DFT results

O3-NaScO2 (R-3m); r2SCAN meta-GGA; ρ_calc: 3.56 g/cm³; decomposition energy (negative if stable): -195 meV/atom; cohesive energy Ec: 5.81 eV atom⁻¹
ThSr2P2 (P-3m1, no. 164); r²SCAN+rVV10; ρ_calc: 4.72 g/cm³; decomposition energy (negative if stable): 42 meV/atom; cohesive energy Ec: 4.77 eV atom⁻¹; N(EF): 0.29 per eV per atom
Ca2YPt (Pnma); DFT (PBE); ρ_calc: 5.05 g/cm³; decomposition energy (negative if stable): 55 meV/atom; cohesive energy Ec: 3.99 eV atom⁻¹; N(EF): 1.11 per eV per atom
Li5O3H (P-1, no. 2); r2SCAN meta-GGA; ρ_calc: 1.94 g/cm³; cohesive energy Ec: 3.92 eV atom⁻¹
SrCN2 (I4/mcm); r²SCAN+rVV10; ρ_calc: 3.86 g/cm³; cohesive energy Ec: 5.82 eV atom⁻¹
gamma-BiB3O6 (P21/c); r2SCAN meta-GGA; ρ_calc: 6.17 g/cm³; decomposition energy (negative if stable): -14 meV/atom; cohesive energy Ec: 6.09 eV atom⁻¹ [experiment: BiB3O6 (α, C2): density = 5.033 g/cm³ (single crystal)]
YSnGe (Cmcm); r2SCAN meta-GGA; ρ_calc: 6.50 g/cm³; decomposition energy (negative if stable): -11 meV/atom; cohesive energy Ec: 4.43 eV atom⁻¹; N(EF): 0.40 per eV per atom
Li2ZrMoO6 (R3); r²SCAN+rVV10; ρ_calc: 4.66 g/cm³; decomposition energy (negative if stable): 82 meV/atom; cohesive energy Ec: 5.92 eV atom⁻¹
SrCCl (C2/m, no. 12); r²SCAN+rVV10; ρ_calc: 3.21 g/cm³; decomposition energy (negative if stable): 73 meV/atom; cohesive energy Ec: 5.16 eV atom⁻¹
sodium hexachlorostannate (R-3, no. 148); r²SCAN+rVV10; ρ_calc: 2.76 g/cm³; decomposition energy (negative if stable): 6 meV/atom; cohesive energy Ec: 3.17 eV atom⁻¹
TiTa5S (P4/nmm); r²SCAN+rVV10; ρ_calc: 13.45 g/cm³; cohesive energy Ec: 7.54 eV atom⁻¹; N(EF): 0.955 per eV per atom
Ti3Sn2C2 (P-3m1); DFT (PBE); ρ_calc: 6.30 g/cm³; decomposition energy (negative if stable): 52 meV/atom; cohesive energy Ec: 6.04 eV atom⁻¹; N(EF): 0.21 per eV per atom
Li12Te5I2 (R-3m, no. 166); r²SCAN+rVV10; ρ_calc: 3.46 g/cm³; decomposition energy (negative if stable): 6 meV/atom; cohesive energy Ec: 3.05 eV atom⁻¹
Ga5Ge3Te4 (Pmn21); r²SCAN+rVV10; ρ_calc: 5.43 g/cm³; decomposition energy (negative if stable): 35 meV/atom; cohesive energy Ec: 3.36 eV atom⁻¹; N(EF): 0.23 per eV per atom
OsTa2 (P4/nmm, no. 129); r2SCAN meta-GGA; ρ_calc: 18.29 g/cm³; cohesive energy Ec: 8.07 eV atom⁻¹; N(EF): 0.80 per eV per atom
Au4La3Ge4 (Immm, no. 71); r2SCAN meta-GGA; ρ_calc: 9.96 g/cm³; decomposition energy (negative if stable): -2 meV/atom; cohesive energy Ec: 4.54 eV atom⁻¹; N(EF): 0.33 per eV per atom
CsCl-type potassium chloride; r²SCAN+rVV10; ρ_calc: 2.38 g/cm³; cohesive energy Ec: 3.38 eV atom⁻¹ [experiment: KCl (Fm-3m): cohesive energy = 3.24 eV per atom; KCl (cubic, Fm-3m): density = 1.98 g/cm³ (298 K)]
Sn2Cu5S7 (C2, no. 5); r2SCAN meta-GGA; ρ_calc: 4.74 g/cm³; decomposition energy (negative if stable): 2 meV/atom; cohesive energy Ec: 3.77 eV atom⁻¹; N(EF): 0.37 per eV per atom
PrRh3Ge7 (R-3c); r2SCAN meta-GGA; ρ_calc: 8.44 g/cm³; decomposition energy (negative if stable): 28 meV/atom; N(EF): 0.21 per eV per atom
Rh2CsB2 (I4/mmm, no. 139); r²SCAN+rVV10; ρ_calc: 5.97 g/cm³; decomposition energy (negative if stable): 94 meV/atom; cohesive energy Ec: 5.26 eV atom⁻¹; N(EF): 0.25 per eV per atom
LiSbTeO6 (R3, no. 146); r²SCAN+rVV10; ρ_calc: 5.99 g/cm³; decomposition energy (negative if stable): 13 meV/atom; cohesive energy Ec: 4.17 eV atom⁻¹
ZrRhP (Pnma); DFT (PBEsol); ρ_calc: 8.33 g/cm³; N(EF): 0.10 per eV per atom
Ru2MoZrAs2 (P21/m, no. 11); DFT (PBEsol); ρ_calc: 9.78 g/cm³; N(EF): 0.64 per eV per atom
In3Y5 (P63/mcm, no. 193), without spin polarization; r2SCAN meta-GGA; ρ_calc: 5.56 g/cm³; cohesive energy Ec: 4.01 eV atom⁻¹; N(EF): 1.19 per eV per atom
NbSnS2 (P63/mmc, no. 194); r2SCAN meta-GGA; ρ_calc: 5.41 g/cm³; decomposition energy (negative if stable): 0 meV/atom; cohesive energy Ec: 4.89 eV atom⁻¹; N(EF): 0.28 per eV per atom [experiment: density = 5.51 g/cm³ (X-ray density, X-ray powder diffraction)]
TaCoSr2O6 (Fm-3m, no. 225); r²SCAN+U; ρ_calc: 7.23 g/cm³; decomposition energy (negative if stable): -21 meV/atom
Y2O5Se (P-1, no. 2); r2SCAN meta-GGA; ρ_calc: 4.52 g/cm³; decomposition energy (negative if stable): 21 meV/atom; cohesive energy Ec: 5.90 eV atom⁻¹
Ga2NiY (Cmcm, no. 63); r2SCAN meta-GGA; ρ_calc: 6.96 g/cm³; decomposition energy (negative if stable): 14 meV/atom; cohesive energy Ec: 4.31 eV atom⁻¹; N(EF): 0.36 per eV per atom
Hf3N4 (P21/m); r2SCAN meta-GGA; ρ_calc: 10.34 g/cm³; decomposition energy (negative if stable): 70 meV/atom; cohesive energy Ec: 7.27 eV atom⁻¹ [experiment: Hf3N4 (cubic (c-Hf3N4), I-43d): density = 13.06 g/cm³]
Pt3P2 (P6/mmm, no. 191); r2SCAN meta-GGA; ρ_calc: 10.74 g/cm³; decomposition energy (negative if stable): 424 meV/atom; cohesive energy Ec: 4.89 eV atom⁻¹; N(EF): 0.46 per eV per atom
LiKO (Cmce, no. 64); r²SCAN+rVV10; ρ_calc: 2.21 g/cm³; decomposition energy (negative if stable): 209 meV/atom; cohesive energy Ec: 3.20 eV atom⁻¹
Tc3LaB2 (P6/mmm, no. 191); DFT (PBE); ρ_calc: 8.80 g/cm³; decomposition energy (negative if stable): 152 meV/atom; cohesive energy Ec: 6.41 eV atom⁻¹; N(EF): 1.14 per eV per atom